The H–Ba complex (H_i–Ba_Hf) in m-hafnium(IV) oxide (spin magnetic moments of 1 and 0 μB in charge states 0 and -1, respectively, metastable in charge state -1) was studied in HISS (remark: one charge is never the lowest (negative U)), where its mass-weighted lattice relaxation ΔQ between the 0 and -1 charge states equals 5.07 amu^½ Å and its largest shift in atomic position between the relaxed 0 and -1 charge states equals 0.31 Å.

A substitutional Cd atom (CdSi) in diamond cubic elemental silicon (N↑ − N↓ equivalent to 1 μB at q = -1 and 0 μB at q = -2) was studied in DD-r2SCAN, where its mass-weighted lattice relaxation ΔQ between the -1 and -2 charge states equals 1.43 amu^½ Å and its largest shift in atomic position between the relaxed -1 and -2 charge states equals 0.08 Å.

The O–Si complex (O_i–Si_C) in 4H-carborundum (at the k site of the C sublattice, magnetization 0 μB (charge state +2) and 1 μB (charge state +1), metastable geometry in charge state +2) was studied in DFT-r2SCAN (remark: one charge is never the lowest (negative U)), where its mass-weighted lattice relaxation ΔQ between the +2 and +1 charge states equals 3.67 amu^½ Å and its largest shift in atomic position between the relaxed +2 and +1 charge states equals 0.44 Å.

The Sn–S complex (SnSi–SO) in α-quartz silicon(IV) oxide [P3_221] (spin magnetic moments of 0 and 1 μB in charge states +2 and +1, respectively, metastable in charge state +1) was studied in DFT-HSE06 (remark: it has rearranged away from the named sites; one charge is never the lowest (negative U)), where its mass-weighted lattice relaxation ΔQ between the +2 and +1 charge states equals 7.97 amu^½ Å and its largest shift in atomic position between the relaxed +2 and +1 charge states equals 0.73 Å.